Calculated properties

a-InGaZnO4 (low density, 5.24 g/cc), O atom (bonded to 2 In, 1 Ga and 1 Zn; 2.58 Å from the defect) at interstitial H (charge -1; as H on metal; nearest metals In at 1.8 Å, In at 1.9 Å, Zn at 2.8 Å, Zn at 3.0 Å and Zn at 3.3 Å); HSE06 on r2SCAN geometries (remark: such values missed their lab check; a learned potential made the glass; usually not the lowest form at this charge; includes a lasting rearrangement of the glass); ¹⁷O quadrupolar coupling constant C_Q: 1.43 MHz